Nb7Rh (R-3m), neutral H interstitial, 32-atom cell | HSE | average DOS within approximately ±0.4 eV of the Fermi level 0.655 states/eV per atom
Sc9ZrAl2 (P4/mmm, #123), neutral aluminum-on-scandium antisite defect (AlSc) (site 3 of 4), 24-site supercell | r²SCAN | average DOS within approximately ±0.4 eV of the Fermi level 1.184 states/eV per atom
La14AlSn (P4/mmm) | GGA-PBEsol | average DOS within approximately ±0.4 eV of the Fermi level 1.295 states/eV per atom
Sr5As3 (P63/mcm), Ge substituting for As, 1 in 12 | HSE | average DOS within approximately ±0.4 eV of the Fermi level 0.200 states/eV per atom
Ti4Ir3 (P-1, #2) | r²SCAN | average DOS within approximately ±0.4 eV of the Fermi level 0.752 states/eV per atom
NiAs-type PtSn (P63/mmc) | r²SCAN | average DOS within approximately ±0.4 eV of the Fermi level 0.362 states/eV per atom
Ta6PtSn (Pm-3), neutral Pt-on-Sn antisite, 32-atom cell | LAK | average DOS within approximately ±0.4 eV of the Fermi level 0.870 states/eV per atom
PdAuSnBi (P3m1) | optB88-vdW | average DOS within approximately ±0.4 eV of the Fermi level 0.456 states/eV per atom
Hf3Ta2NbC6 (P-1) | HSE | average DOS within approximately ±0.4 eV of the Fermi level 0.226 states/eV per atom
SrMgPtGa2 (C2, #5), calcium substituting for strontium (CaSr), 1 of 5 replaced | HSE | average DOS within approximately ±0.4 eV of the Fermi level 0.424 states/eV per atom
Ti2Nb5Mo (I4/mmm, #139), tantalum substituting for niobium (TaNb) (14-fold site), 1 of 20 replaced | HSE | average DOS within approximately ±0.4 eV of the Fermi level 1.112 states/eV per atom
Rh3CoNi12 (P4/mmm, #123), platinum substituting for nickel (PtNi) (site 2 of 5), 8.33% Pt-doped | r²SCAN+rVV10 | average DOS within approximately ±0.4 eV of the Fermi level 1.078 states/eV per atom | DOS spin polarization near E_F -64.58 % | net spin magnetisation per cell 14.24 μ_B | maximum spin magnetic moment on a single atom 2.072 μ_B
Ca2Ir2GaAl (C2/c, #15), ruthenium substituting for iridium (RuIr), 1 of 8 replaced | optB88-vdW | average DOS within approximately ±0.4 eV of the Fermi level 0.419 states/eV per atom
NbRuGe (P-6m2, #187) | r²SCAN+D3(BJ)-ATM | average DOS within approximately ±0.4 eV of the Fermi level 0.500 states/eV per atom
YGaGe (P3m1, #156), neutral gallium-on-germanium antisite defect (GaGe), 24-site supercell | HSE | average DOS within approximately ±0.4 eV of the Fermi level 0.160 states/eV per atom
Zn3Al2Si3N8 (Pm, #6), carbon substituting for nitrogen (CN) (site 7 of 8), 6.25% C-doped | GGA-PBEsol | average DOS within approximately ±0.4 eV of the Fermi level 0.093 states/eV per atom
Ba2IrO4 (I4/mmm, #139) | DFT-LDA | average DOS within approximately ±0.4 eV of the Fermi level 0.482 states/eV per atom
Mn2CoSi (Pmmm, #47), germanium substituting for silicon (GeSi), 1 of 8 replaced | r²SCAN (remark: doubtful) | average DOS within approximately ±0.4 eV of the Fermi level 0.455 states/eV per atom | DOS spin polarization near E_F 87.66 % | net spin magnetisation per cell 24 μ_B | maximum spin magnetic moment on a single atom 3.308 μ_B
Y3AlO (R-3m, #166) | vdW-DF2 | average DOS within approximately ±0.4 eV of the Fermi level 0.668 states/eV per atom
Sc3Ni4Ge4 (Immm) | DFT-LDA | average DOS within approximately ±0.4 eV of the Fermi level 0.574 states/eV per atom
Mg2Ga5 (I4/mmm, #139), neutral magnesium-on-gallium antisite defect (MgGa) (9-fold site), 28-site supercell | HSE | average DOS within approximately ±0.4 eV of the Fermi level 0.224 states/eV per atom
TiGe2 (titanium digermanide) (P2_1/m, #11) | GGA-PBEsol (remark: doubtful: the average over energy may be far from the value at the Fermi level itself, and can even change the other way) | average DOS within approximately ±0.4 eV of the Fermi level 0.388 states/eV per atom
Sr3Cu3Zn8 (Immm, #71) | HSE | average DOS within approximately ±0.4 eV of the Fermi level 0.379 states/eV per atom | G_Hill 23.35 GPa | E_VRH 58.51 GPa | Poisson's ratio (Hill) 0.253
Ba2AuAg3Sn4 (C222, #21), cesium substituting for barium (CsBa), 1 of 6 replaced | r²SCAN+D3(BJ)-ATM | average DOS within approximately ±0.4 eV of the Fermi level 0.469 states/eV per atom
NbSn2S6, 2D form | HSE | average DOS within approximately ±0.4 eV of the Fermi level 0.169 states/eV per atom
Hf4IrAuSi4 (P4/m, #83) | rMS-RPBEl | average DOS within approximately ±0.4 eV of the Fermi level 0.397 states/eV per atom
La3CeCu2O8 (Amm2, #38) | GGA-PBEsol (remark: doubtful) | average DOS within approximately ±0.4 eV of the Fermi level 0.652 states/eV per atom
SrPdIn (Pnma, #62) | HSE | average DOS within approximately ±0.4 eV of the Fermi level 0.398 states/eV per atom
ZrTiMo2Si4 (Pmm2), Ta substituting for Zr, 1 in 4 | M06-SX | average DOS within approximately ±0.4 eV of the Fermi level 0.322 states/eV per atom
rutile manganese dioxide, aluminum substituting for manganese (AlMn), 1 of 8 replaced | rMS-RPBEl | average DOS within approximately ±0.4 eV of the Fermi level 0.291 states/eV per atom | DOS spin polarization near E_F 13.65 % | net spin magnetisation per cell 2.664 μ_B | maximum spin magnetic moment on a single atom 2.597 μ_B
La2Ir3Hg (R-3m) | optB88-vdW | average DOS within approximately ±0.4 eV of the Fermi level 0.720 states/eV per atom
Sc3ZnGa2 (P4/mmm, #123), mercury substituting for gallium (HgGa), 1 of 8 replaced | r²SCAN | average DOS within approximately ±0.4 eV of the Fermi level 0.561 states/eV per atom